Calculated properties

Within RPBE, Mn segregated at the Σ5 (210)[001] symmetric tilt grain boundary in fcc Cu (one segregated atom for every 0.86 nm² of boundary) (remark: the same calculation in r2SCAN missed its lab check) is found to have a segregation energy from a substitutional site in bulk Cu (negative if bound) (most stable site) of -0.18 eV.